1. rhombohedral ordered Mg0.25Cd0.75Te (R3m, #160): HSE06 theoretical band gap 1.82 eV
2. monoclinic TiSnS4 (Cm, #8): HSE06+D3(BJ) theoretical band gap 1.15 eV
3. triclinic MgGa2Te3Se (P1, #1): HSE06 theoretical band gap 2.26 eV
4. rhombohedral Pb2Zn3S2Se3 (R3m, #160): HSE06 theoretical band gap 1.31 eV
5. AcAg2BS4 (I222), -1.2% uniaxial strain along [100]: r²SCAN theoretical band gap 0.99 eV
6. rhombohedral Cu2TiBr6 (R-3, #148): HSE06 theoretical band gap 1.58 eV
7. Ni2AgCuIn2 (P3m1): GGA-PBEsol theoretical band gap 0.00 eV
8. orthorhombic La2AlSi2 (Immm, #71): vdW-DF-cx theoretical band gap 0.00 eV